{"formula": "YMn2GaGe", "sg": "I4mm", "xc": "r2SCAN meta-GGA", "largest atomic magnetic moment [Bohr magnetons]": 3.58, "μ_0M_s [T]": 0.00, "absolute spin polarisation at the Fermi level [%]": 0.0, "energy of the lowest non-ferromagnetic order relative to the ferromagnetic state [meV per magnetic atom]": -112}
{"formula": "Fe₂CoAs", "sg": "P4/mmm", "xc": "r2SCAN meta-GGA", "largest atomic magnetic moment [Bohr magnetons]": 2.98, "μ_0M_s [T]": 1.79, "absolute spin polarisation at the Fermi level [%]": 62, "energy of the lowest non-ferromagnetic order relative to the ferromagnetic state [meV per magnetic atom]": 5}
{"formula": "Sr₂AlUO₆", "sg": "P2₁/c", "xc": "r2SCAN meta-GGA", "remark": "the magnetic order is undecided", "largest atomic magnetic moment [Bohr magnetons]": 0.87, "μ_0M_s [T]": 0.00, "energy of the lowest non-ferromagnetic order relative to the ferromagnetic state [meV per magnetic atom]": 0.0}
{"formula": "Li₂MnClF₄", "sg": "C2/m", "xc": "r2SCAN meta-GGA", "largest atomic magnetic moment [Bohr magnetons]": 3.16, "μ_0M_s [T]": 0.00}
{"formula": "KTiSi₂O₆", "sg": "C2/c", "xc": "r²SCAN+U", "largest atomic magnetic moment [Bohr magnetons]": 0.72, "μ_0M_s [T]": 0.00, "energy of the lowest non-ferromagnetic order relative to the ferromagnetic state [meV per magnetic atom]": -2}
{"formula": "Rb₂MnO₃", "sg": "C2/c", "xc": "PBE+U", "largest atomic magnetic moment [Bohr magnetons]": 2.77, "μ_0M_s [T]": 0.00, "energy of the lowest non-ferromagnetic order relative to the ferromagnetic state [meV per magnetic atom]": -34}
{"formula": "La₃FeO₅", "sg": "C2/m", "xc": "r²SCAN+U", "remark": "the magnetic order is undecided", "largest atomic magnetic moment [Bohr magnetons]": 2.74, "μ_0M_s [T]": 0.00, "absolute spin polarisation at the Fermi level [%]": 0.0, "energy of the lowest non-ferromagnetic order relative to the ferromagnetic state [meV per magnetic atom]": 0.0}
{"formula": "MnGeF₈", "sg": "C2/m", "xc": "r²SCAN+U", "largest atomic magnetic moment [Bohr magnetons]": 2.36, "μ_0M_s [T]": 0.00, "energy of the lowest non-ferromagnetic order relative to the ferromagnetic state [meV per magnetic atom]": -1}